Computed values

NaAgF2 (space group P63/mmc)
functional: r2SCAN+U
total magnetic moment per atom: 0.00 μB/atom